| formula | space group | case | functional | remark | result |
|---|---|---|---|---|---|
| SnCd3Zn2O6 | P3m1 | - | GGA-PBE | - | N(E) within ~0.4 eV of E_F 0.065 states/eV per atom |
| CaPb₃I₈ | - | nanosheet, +3% biaxial strain in its plane | GGA-PBE | without LO-TO splitting | highest-frequency Γ mode without LO–TO splitting 152 cm^-1 |